Computed values

Crystal; Symmetry; Case; Method; Remark; Isotropic component of the aluminum-27 hyperfine interaction [MHz]; ²⁷Al dipolar hyperfine coupling b (A_∥ = a_iso + 2b) [MHz]
wurtzite AlN; P63mc; Ca on Al's site next to Y on Al's site, charge +1, spin 1, about Cs symmetry, nucleus: Al with 4 N at 1.85 to 1.95 Å, 1.95 Å from the atom with the most spin, mean of 2 alike; DFT-HSE06; the isotropic part lacks core polarization; -10.5; 0.46